{"compound": "4H-silicon carbide", "system": "Mo on the Si site (Mo_Si), 2a site, CN = 4 (C), d_avg = 1.88 Å", "method": "DD-RSH-CAM", "shortest Mo–C bond length, q = +2 [Å]": 1.93, "off-center distance of the Mo dopant, charge state +2 [Å]": 0.05, "shortest Mo–C bond length, q = +1 [Å]": 1.97, "off-center distance of the Mo dopant, charge state +1 [Å]": 0.06, "shortest Mo–C bond length, q = 0 [Å]": 2.02, "off-center distance of the Mo dopant, charge state 0 [Å]": 0.08}